Formula  Symmetry  System  Theory  Remark  Isotropic part of the ¹¹⁵In hyperfine interaction [MHz]  ¹¹⁵In anisotropic HF coupling A_aniso (A∥ = A_iso + 2A_aniso) [MHz]
bixbyite indium oxide  Ia-3  nitrogen replacing oxygen paired with an interstitial fluorine atom, charge -1, spin 1/2, about C1 symmetry, nucleus: In with 1 N at 2.13 Å and 5 O at 2.18 to 2.23 Å, 2.13 Å from the atom with the most spin  DD-PBE0 on HSE06 geometries  a lower, rearranged state exists; the isotropic part lacks core polarization  -200  -1.83
IGZO (InGaZnO4)  P2/m  osmium replacing gallium, Ga and Zn ordered in rows, charge +3, spin 1, about Cs symmetry, nucleus: In with 6 O at 2.14 to 2.39 Å, 3.72 Å from the atom with the most spin  HSE06  the isotropic part lacks core polarization  -6.36  1.78